Na4SnSi2Se6 in C2 | r2SCAN | electrons per atom (filled shells, Sn 5s) 1.9 | band centre from the valence band top (filled shells, Sn 5s) -5.42 eV | electrons per atom (filled shells, Sn 5p) 1.6 | electrons per atom (filled shells, Si 3p) 2.4 | electrons per atom (filled shells, Se 4p) 4.8 | band centre from the valence band top (filled shells, Se 4p) -2.50 eV